- one Pb adatom on free-standing monolayer 1H-MoS2 with a 21.8° pentagon-heptagon tilt boundary containing Mo-Mo bonds, adsorption site, 120-atom periodic sheet: HSE06+rVV10 on r2SCAN+rVV10 geometries (remark: the cell has a second, opposite boundary) top filled electronic level, measured from the vacuum level on the side where the atom sits -5.56 eV, lowest unoccupied eigenvalue aligned to the electrostatic vacuum potential on the atom's side -4.87 eV